Calculated properties

Task: estimate the transition-state theory on optB88-vdW//r²SCAN+rVV10 (no better than guessing on published processes) result for the initial uptake of tricarbonyl(trimethylenemethane)ruthenium with no inhibitor on bare CoSi2(111), ending in a Si-Co-Si trilayer versus amorphous SiO2 with 4.1 OH per nm² (precursor pressure of 10 Pa) (remark: r2SCAN+rVV10 missed its lab check on sticking probabilities; first steps on ideal surfaces, not a film's selectivity; one patch of a glass that a learned potential made; the limits are for a further step that takes 1 s or no time; the reference surface relaxed to a lower form; the slab has a lower form; this approach missed its lab check on selectivity; uptake on CoSi2(111) may be too high).
Answer: lower-bound estimate of the decadic logarithm of the uptake-rate ratio of CoSi2(111) to SiO2 at 250 °C 4.7, lower-bound estimate of the decadic logarithm of the uptake-rate ratio of CoSi2(111) to SiO2 at 350 °C 3.7, upper bound on log10(r_CoSi2(111)/r_SiO2) at 250 °C 6.9 and upper bound on log10(r_CoSi2(111)/r_SiO2) at 350 °C 8.7